{"formula": "Li3PtH4 (lithium platinum hydride)", "sg": "P-3m1, No. 164", "xc": "DFT (r2SCAN)", "density [g/cm³]": 5.47, "energy above competing phases [meV/atom]": 72, "cohesive energy [eV/atom]": 2.90, "states at Fermi level [per eV per atom]": 0.07}
{"formula": "Zr-Nb-Mo-Al compound Zr2Nb2MoAl", "sg": "Amm2, No. 38", "xc": "DFT (r2SCAN)", "density [g/cm³]": 7.16, "cohesive energy [eV/atom]": 5.77, "states at Fermi level [per eV per atom]": 1.162}
{"formula": "YZnAsO", "sg": "P4/nmm, No. 129", "xc": "DFT (r2SCAN)", "density [g/cm³]": 5.91, "energy above competing phases [meV/atom]": -27, "cohesive energy [eV/atom]": 4.86}
{"formula": "Ba2PbB6O12", "sg": "R-3c, No. 167", "xc": "DFT (r2SCAN)", "density [g/cm³]": 4.36, "energy above competing phases [meV/atom]": 6, "cohesive energy [eV/atom]": 6.40}
{"formula": "Ca3SbN", "sg": "P63/mmc, No. 194", "xc": "DFT (r2SCAN)", "density [g/cm³]": 3.67, "energy above competing phases [meV/atom]": 11, "cohesive energy [eV/atom]": 4.00}
{"formula": "Cu2PdGe (copper palladium germanide)", "sg": "Pmmn, No. 59", "xc": "DFT (r2SCAN)", "density [g/cm³]": 9.62, "cohesive energy [eV/atom]": 4.10, "states at Fermi level [per eV per atom]": 0.339}
{"formula": "KBa4As3O", "sg": "I4/mcm", "xc": "r2SCAN+rVV10", "density [g/cm³]": 4.95, "cohesive energy [eV/atom]": 4.03}
{"formula": "Li-Co-Al compound LiCoAl2", "sg": "Fm-3m, No. 225", "xc": "DFT (PBEsol)", "density [g/cm³]": 4.07, "states at Fermi level [per eV per atom]": 0.55}
{"formula": "NdRe6Si2 (neodymium rhenium silicide)", "sg": "I4/mmm, No. 139", "xc": "DFT (r2SCAN)", "density [g/cm³]": 14.87, "energy above competing phases [meV/atom]": 44, "states at Fermi level [per eV per atom]": 0.47}
{"formula": "gallium sesquisulfide (Ga2S3)", "sg": "R-3m, No. 166", "xc": "r2SCAN+D4", "density [g/cm³]": 4.14, "energy above competing phases [meV/atom]": 150, "experiment": "Ga2S3 (monoclinic, wurtzite superstructure, Cc): density = 3.77 g/cm³"}
{"formula": "Ac-Ag compound AcAg", "sg": "Pm-3m, No. 221", "xc": "DFT (r2SCAN)", "density [g/cm³]": 9.00, "energy above competing phases [meV/atom]": 11, "cohesive energy [eV/atom]": 3.47, "states at Fermi level [per eV per atom]": 0.54}
{"formula": "CsCd4As3 (cesium cadmium arsenide)", "sg": "P4/mmm, No. 123", "xc": "r2SCAN+rVV10", "density [g/cm³]": 6.14, "energy above competing phases [meV/atom]": -12, "cohesive energy [eV/atom]": 2.27}
{"formula": "Tl2(IO3)3", "sg": "P-1, No. 2", "xc": "r2SCAN+rVV10", "density [g/cm³]": 6.54, "energy above competing phases [meV/atom]": -12, "cohesive energy [eV/atom]": 3.02}
{"formula": "Tl3SbS3", "sg": "R3m, No. 160", "xc": "r2SCAN+rVV10", "density [g/cm³]": 7.13, "energy above competing phases [meV/atom]": -8, "cohesive energy [eV/atom]": 3.15}
{"formula": "magnesium metastannate (MgSnO3)", "sg": "R3m, No. 160", "xc": "DFT (r2SCAN)", "density [g/cm³]": 5.44, "energy above competing phases [meV/atom]": 219, "cohesive energy [eV/atom]": 4.80}
{"formula": "YTe2", "sg": "P4/nmm", "xc": "r2SCAN+rVV10", "density [g/cm³]": 6.58, "energy above competing phases [meV/atom]": 40, "cohesive energy [eV/atom]": 4.49, "states at Fermi level [per eV per atom]": 0.16}
{"formula": "Zr-Ir-Bi compound ZrIrBi", "sg": "F-43m, No. 216", "xc": "DFT (r2SCAN)", "density [g/cm³]": 12.23, "energy above competing phases [meV/atom]": -140, "cohesive energy [eV/atom]": 5.82}
{"formula": "Cs3(CO3)F", "sg": "R-3c", "xc": "DFT (r2SCAN)", "density [g/cm³]": 4.39, "energy above competing phases [meV/atom]": 11, "cohesive energy [eV/atom]": 4.50}
{"formula": "lanthanum pentaphosphide (LaP5)", "sg": "P21/m, No. 11", "xc": "DFT (r2SCAN)", "density [g/cm³]": 3.67, "energy above competing phases [meV/atom]": -14, "cohesive energy [eV/atom]": 4.17}
{"formula": "Ba-Au-Cd compound BaAu4Cd2", "sg": "Pnnm, No. 58", "xc": "DFT (r2SCAN)", "density [g/cm³]": 11.99, "energy above competing phases [meV/atom]": 8, "cohesive energy [eV/atom]": 3.04, "states at Fermi level [per eV per atom]": 0.34}
{"formula": "gypsum (CaSO4·2H2O)", "xc": "DFT (r2SCAN)", "density [g/cm³]": 2.33, "cohesive energy [eV/atom]": 4.32, "experiment": "density = 2.35 g/cm³ (gypsum, powder, pigment, printed as specific gravity)"}
{"formula": "Li-Ga compound Li3Ga", "sg": "Fm-3m, No. 225", "xc": "DFT (PBEsol)", "density [g/cm³]": 2.42, "states at Fermi level [per eV per atom]": 0.39}
{"formula": "yttrium hypocarbide electride", "xc": "DFT (r2SCAN)", "density [g/cm³]": 4.53, "energy above competing phases [meV/atom]": -65, "states at Fermi level [per eV per atom]": 0.42}
{"formula": "KZn4AsP2", "sg": "R-3m", "xc": "DFT (r2SCAN)", "density [g/cm³]": 4.41, "energy above competing phases [meV/atom]": -4, "cohesive energy [eV/atom]": 2.45}